Q: What does LDA give for W2IrRh (P4/mmm)?
A: The density of states within about 0.2 eV of the Fermi level is 0.446 states/eV per atom and the mean Fermi velocity is 7.416 10⁵ m/s.

Task: estimate the HSE result for cubic La3AlO (Pm-3m, no. 221) (+3.38% shear, axes [110] and [001]).
Answer: density of states within about 0.2 eV of the Fermi level 0.395 states/eV per atom, energy relative to the unstrained cell 3.474 meV/atom and shear stress 1.313 GPa

Q: What does r²SCAN give for orthorhombic Sc2Cd (Cmcm, no. 63) (keeping the Sc2Zn lattice)?
A: The density of states within about 0.2 eV of the Fermi level is 1.046 states/eV per atom.

Q: What does TPSS give for tetragonal ZrNb2W3 (P4/mmm, no. 123)?
A: The density of states within about 0.2 eV of the Fermi level is 1.001 states/eV per atom.

Q: What does BEEF-vdW give for orthorhombic GeHf3C3Sn (Amm2, no. 38)?
A: The density of states within about 0.2 eV of the Fermi level is 0.349 states/eV per atom.

Q: What does HSEsol give for tetragonal Mg2NiAu4 (I4/mmm, no. 139)?
A: The density of states within about 0.2 eV of the Fermi level is 0.227 states/eV per atom.

Q: What does GGA-PBEsol give for hexagonal Cr2InB (P6_3/mmc, no. 194) (keeping the Cr2AlB lattice)?
A: The density of states within about 0.2 eV of the Fermi level is 0.903 states/eV per atom, the spin polarisation near the Fermi level is -0.51 % and the largest spin moment on one atom is 0.097 μB.

Q: What does GGA-PBEsol give for hexagonal Ti2AlN (P6_3/mmc, no. 194) (+3.38% shear, axes [0001] and [11-20])?
A: The density of states within about 0.2 eV of the Fermi level is 0.456 states/eV per atom, the energy relative to the unstrained cell is 6.186 meV/atom and the shear stress is 4.554 GPa.

Task: estimate the r²SCAN+D3(BJ) result for HfV2S6 (P-31m).
Answer: density of states within about 0.2 eV of the Fermi level 0.529 states/eV per atom, spin polarisation near the Fermi level 97.63 % and largest spin moment on one atom 1.144 μB

Task: estimate the BEEF-vdW result for tetragonal TiNbCu3Al3 (P4mm, no. 99).
Answer: density of states within about 0.2 eV of the Fermi level 0.682 states/eV per atom

Task: estimate the r²SCAN result for cubic Pd2AgZn (Fm-3m, no. 225) (8 GPa).
Answer: density of states within about 0.2 eV of the Fermi level 0.169 states/eV per atom and mean Fermi velocity 10.32 10⁵ m/s

Q: What does GGA-PBEsol give for orthorhombic TiTa3 (Cmcm, no. 63)?
A: The density of states within about 0.2 eV of the Fermi level is 1.612 states/eV per atom.

Task: estimate the GGA-PBEsol result for AuGeTe4 (C2/m) (+2.4% biaxial strain in the (010) plane, other dimensions held).
Answer: density of states within about 0.2 eV of the Fermi level 0.555 states/eV per atom, energy relative to the unstrained cell 12.71 meV/atom and mean in-plane stress, positive in tension 2.949 GPa

Task: estimate the GGA-PBEsol result for WMoSi2C4 (P3m1) (+1% uniaxial strain along [0001]).
Answer: density of states within about 0.2 eV of the Fermi level 0.408 states/eV per atom, energy relative to the unstrained cell 1.492 meV/atom and uniaxial stress, positive in tension 4.142 GPa

Q: What does r²SCAN give for rhombohedral SrIrGe2 (R-3m, no. 166) (+1.5% (0001) biaxial strain)?
A: The density of states within about 0.2 eV of the Fermi level is 0.615 states/eV per atom, the mean Fermi velocity is 4.108 10⁵ m/s, the energy relative to the unstrained cell is 6.492 meV/atom and the mean in-plane stress, positive in tension is 3.429 GPa.

Task: estimate the r²SCAN+D3(BJ) result for monoclinic YVOSe2 (C2/m, no. 12) (5 GPa).
Answer: density of states within about 0.2 eV of the Fermi level 0.106 states/eV per atom, spin polarisation near the Fermi level 82.39 % and largest spin moment on one atom 1.889 μB

Q: What does GGA-PBEsol give for hexagonal HfNiP (P-6m2, no. 187)?
A: The density of states within about 0.2 eV of the Fermi level is 0.546 states/eV per atom and the mean Fermi velocity is 4.303 10⁵ m/s.

Q: What does HSE give for tetragonal Pd4CuIn3 (P4/mmm, no. 123) (keeping the Pd4CuAl3 lattice)?
A: The density of states within about 0.2 eV of the Fermi level is 0.252 states/eV per atom.

Q: What does vdW-DF3-opt1 give for trigonal Cu2ZrP2 (P-3m1, no. 164) (+4.5% [0001] uniaxial strain)?
A: The density of states within about 0.2 eV of the Fermi level is 0.178 states/eV per atom.

Q: What does HSE give for orthorhombic VPd2 (Immm, no. 71) (-0.8% [001] uniaxial strain)?
A: The density of states within about 0.2 eV of the Fermi level is 0.628 states/eV per atom, the mean Fermi velocity is 5.373 10⁵ m/s, the energy relative to the unstrained cell is 0.368 meV/atom and the uniaxial stress, positive in tension is -1.183 GPa.

Task: estimate the r²SCAN result for monoclinic NbWTe4 (Cm, no. 8).
Answer: density of states within about 0.2 eV of the Fermi level 0.389 states/eV per atom

Q: What does GGA-PBEsol give for rhombohedral Nb2Mo3 (R-3m, no. 166)?
A: The density of states within about 0.2 eV of the Fermi level is 0.578 states/eV per atom.

Q: What does r²SCAN+rVV10 give for FeGa (Cmcm) (remark: not the ground state)?
A: The density of states within about 0.2 eV of the Fermi level is 0.424 states/eV per atom, the mean Fermi velocity is 4.835 10⁵ m/s, the spin polarisation near the Fermi level is -38.05 % and the largest spin moment on one atom is 2.520 μB.

Q: What does r²SCAN give for tetragonal Zn2PS4 (I-42m, no. 121)?
A: The density of states within about 0.2 eV of the Fermi level is 0.470 states/eV per atom.

Task: estimate the HSE result for Pd2CuSn4 (R-3m) (remark: doubtful).
Answer: density of states within about 0.2 eV of the Fermi level 0.292 states/eV per atom

Q: What does HSE give for B20 MnSi?
A: The density of states within about 0.2 eV of the Fermi level is 0.320 states/eV per atom, the spin polarisation near the Fermi level is -27.64 % and the largest spin moment on one atom is 3.054 μB.
In the lab, it shows an ordered moment of 0.4 μB (B20, for Mn, approximate, helical ordered state).

Q: What does LDA give for orthorhombic InGaBSb3 (Imm2, no. 44)?
A: The density of states within about 0.2 eV of the Fermi level is 0.081 states/eV per atom.

Q: What does LDA give for cubic V3Co (Pm-3n, no. 223) (remark: doubtful: the average over energy may be far from the value at the Fermi level itself, and can even change the other way)?
A: The density of states within about 0.2 eV of the Fermi level is 0.811 states/eV per atom.

Task: estimate the HSE result for tetragonal BaAu2Si2 (I4/mmm, no. 139).
Answer: density of states within about 0.2 eV of the Fermi level 0.312 states/eV per atom, shear modulus (Hill average) 43.20 GPa, Young's modulus (Hill average) 111.1 GPa, elastic constant C11 126.0 GPa, elastic constant C12 59.89 GPa and elastic constant C13 64.77 GPa

Q: What does HSE give for Co3Ge (Pm-3m)?
A: The density of states within about 0.2 eV of the Fermi level is 0.269 states/eV per atom, the spin polarisation near the Fermi level is 4.49 % and the largest spin moment on one atom is 1.744 μB.

Task: estimate the HSE result for cubic Sc3InO (Pm-3m, no. 221).
Answer: density of states within about 0.2 eV of the Fermi level 0.528 states/eV per atom

Q: What does HSE12s give for orthorhombic Y2GeSi2 (Immm, no. 71)?
A: The density of states within about 0.2 eV of the Fermi level is 0.238 states/eV per atom.